Crystal	Symmetry	Case	Method	Remark	Result
SiO$_2$	No. 141	nitrogen substitutional on oxygen (N$_\text{O}$) (site 1 of 3), 6.25% N substitution	PBEsol	-	net spin magnetization integrated over the cell 1 Bohr magnetons; largest atomic spin magnetic moment 0.553 Bohr magnetons
ScCoZn	No. 157	-	PBEsol	-	electronic DOS in a window of about ±0.4 eV centered on the Fermi energy 0.755 states/eV per atom
TiS$_3$	-	two-dimensional crystal	HSE06	-	computed largest gap near E$_F$ 1.095 eV; computed gap between the highest occupied and lowest unoccupied levels 1.095 eV
Mo5Ag	P2/m	(100) surface, 10.7 Å film	HISS	-	computed band gap E$_g$ 0.0 eV
V$_3$C(100)	No. 59	d$_{slab}$ = 10.4 Å	r²SCAN	-	mean nearest-neighbour distance 1.987 Å; geometric slab thickness excluding atomic radii 8.660 Å; shortest interatomic distance d$_{min}$ 1.949 Å
EuVO$_4$(001)	No. 88	d$_{slab}$ = 5.7 Å	PBEsol	-	net spin moment 1.0 Bohr magnetons per atom
MgCdZnO$_3$	No. 115	neutral oxygen-site vacancy (V$_\text{O}$) (next to 2 Cd and 2 Zn), 48-atom simulation cell, with respect to the elemental phases	SevenNet-0 (machine-learned potential)	-	energy of formation 3.4 eV
delta-AuSn	-	beryllium substitutional on gold (Be$_\text{Au}$), substitution level 1/16	PET-MAD-S 1.6 (machine-learned potential)	-	energy of substitution 0.7 eV
PdNi$_4$	-	(110)-oriented film, around 8 Å thick, {210} surface in the parent cubic setting, substitutional Pt on the outermost Ni sites	LDA	-	net spin moment 0.5 Bohr magnetons per atom
ZrPtSi	P-62m	-	PET-MAD-S 1.6+D3(BJ) (machine-learned potential)	-	isotropic shear modulus μ (Hill approximation) 81.81 GPa; isotropic Young's modulus in the Voigt–Reuss–Hill (VRH) scheme 212.3 GPa; C$_{11}$ 284.4 GPa; C$_{12}$ 119.4 GPa; C$_{13}$ 127.8 GPa; C$_{33}$ 257.4 GPa
Rh$_8$Ni(110)	No. 139	d$_{slab}$ = 5.6 Å	HSE03	-	vacuum work function 4.9 eV
Mg$_3$Hf$_2$(11-20)	No. 166	d$_{slab}$ = 6.3 Å	MS0	-	vacuum work function 3.3 eV
CoPd$_2$Al$_3$(110)	No. 123	d$_{slab}$ = 8.2 Å	r²SCAN	doubtful	vacuum work function 4.9 eV
BaCuMnSe$_3$	No. 63	-	HSE06	doubtful: it includes the strain energy of another functional's geometry	E$_{form}$ -1.1 eV/atom
ordered AlP$_{0.6}$As$_{0.4}$(010)	No. 8	d$_{slab}$ = 5.9 Å	HSE06	-	ionisation energy 6.0 eV
chalcopyrite-type CuPN$_2$	-	vanadium substitutional on phosphorus, substitution level 1/10	vdW-DF-cx	-	computed largest gap near E$_F$ 0.977 eV; computed gap between the highest occupied and lowest unoccupied levels 0.977 eV
In$_3$Ga$_3$P$_5$As	No. 6	-	MS-PBEl	-	computed largest gap near E$_F$ 0.736 eV; computed gap between the highest occupied and lowest unoccupied levels 0.736 eV
BaTeS$_3$(001)	No. 62	d$_{slab}$ = 11.0 Å	HSE06	-	ionisation energy 5.4 eV
PbO	I4/m	neutral O vacancy, 24-atom cell, Pb-rich	rVV10	-	energy of formation 0.8 eV
Fr$_2$MoOCl$_5$(100)	No. 107	d$_{slab}$ = 3.6 Å	BEEF-vdW	-	net spin moment 0.1 Bohr magnetons per atom
CsAlSe$_2$(001)	No. 15	d$_{slab}$ = 22.2 Å	WC	-	EA 2.5 eV
ordered BaMg$_2$In$_{1.5}$Ga$_{0.5}$	No. 115	neutral boron interstitial defect (B$_\text{i}$), 30-atom supercell	r²SCAN	-	electronic DOS in a window of about ±0.4 eV centered on the Fermi energy 0.524 states/eV per atom
Y2PdSe	R-3m	(11-20) surface, 7.9 Å film	WC	doubtful: it includes the strain energy of another functional's geometry	specific surface energy 1.1 J/m^2
Zr$_2$Sn(100)	No. 62	d$_{slab}$ = 5.9 Å	r2SCAN+SOC	-	computed band gap E$_g$ 0.0 eV